{"formula": "orthorhombic PtPdGeSi", "sg": "#26", "case": "(010) surface plane, 12.2 Å slab", "xc": "DFT (PBEsol)", "γ_surf [J/m^2]": 1.74}